formula; symmetry; method; result
LiRaF3; P63/mmc; HSE06; "computed least direct gap 9.36 eV; computed band gap with spin-orbit coupling 9.16 eV"
Ba3AgAuO5; C2/c; HSE06; "computed least direct gap 2.59 eV; computed band gap with spin-orbit coupling 2.36 eV"
Rb2PdS2; Immm; HSE06; computed least direct gap 2.84 eV
Ba2PdH6; C2/m; G0W0@r2SCAN (with r2SCAN's spin-orbit coupling added); "computed least direct gap by G0W0 with spin-orbit coupling 3.86 eV; computed excess of the least direct gap over the band gap by G0W0 with spin-orbit coupling 0.33 eV"